DFT results

formula, system, theory, remark, result
clean RuAl(110), "C atom (bonded to H and 2 C, and to Ru of the surface; one of 2 alike) of intact adsorbed thiophene, coverage 1.00 per nm²", PBEsol ΔSCF on r²SCAN+rVV10 geometries, "its lab check passed, but had no case like this; at best metastable, as a reacted form is lower", "binding energy of the C 1s photoemission line (zero at the Fermi level, calibrated using one measured line) 284.28 eV"
"hydroxylated α-cristobalite SiO₂(101) (single silanols, 4.9 OH/nm²)", "C atom (in C2H5Cl2HfO2; bonded to 2 H, O and C; one of 2 alike) of the adsorbed product of the step O-HfCl3* + glycol → O-HfCl2(OCH2CH2OH)* + HCl (earlier: HfCl4 binds at O-H and loses Cl as HCl), coverage 0.61 per nm²", PBEsol ΔSCF on r²SCAN+rVV10 geometries, "its lab check passed, but had no case like this; the product may have lower forms", C 1s core-electron binding energy (CEBE) from the adsorbate-free substrate's vacuum level on a scale anchored to one measured line 292.50 eV
uncovered (0001) face of ruthenium, "C atom (bonded to H, 2 C and Hf; one of 5 alike) of intact adsorbed HfCp(NMe2)3, coverage 0.99 per nm²", RPBE ΔSCF on r²SCAN+rVV10 geometries, "its lab check passed, but had no case like this; the hole is probably overscreened in this small cell; a charge-transfer final state, so the main line may lie higher", "binding energy of the C 1s photoemission line (zero at the Fermi level, calibrated using one measured line) 285.13 eV"
"(2×1)-reconstructed Si(100) surface with one Si–NH₂ and one Si–H per dimer, all Si–NH₂ on the same side of the row", "C atom (in C9H24HfN3; bonded to 3 H and C; one of 3 alike) of the adsorbed product of the step N-H* + Hf(NEtMe)4 → N-Hf(NEtMe)3* + HNEtMe, coverage 0.85 per nm²", r²SCAN ΔSCF on r²SCAN+rVV10 geometries, "its lab check passed, but had no case like this; the product may have lower forms", C 1s core-electron binding energy (CEBE) from the adsorbate-free substrate's vacuum level on a scale anchored to one measured line 289.11 eV